DFT results

Within HSE06+D3(BJ)-ATM, Sc3Y2N5 (I4/mmm, no. 139) is found to have a calculated VBM–CBM gap of 1.0 eV.
Within GW (G0W0@PBE), Ga4TeSe2S (P3m1, no. 156) is found to have a calculated VBM–CBM gap of 1.4 eV.
β-NaFeO2-type magnesium silicon nitride (+3% uniaxial strain along [100]) was studied in HSE06@PBE, where its calculated VBM–CBM gap equals 5.3 eV. When unstrained MgSiN2 (Pna21) is measured, the band gap is 5.6 eV (X-ray emission and absorption).
α-quartz GeO2 (P3221) was studied in GW (G0W0@PBE), where its calculated VBM–CBM gap equals 6.0 eV. Experiment gives it a band gap of 6.6 eV (hexagonal, quartz type).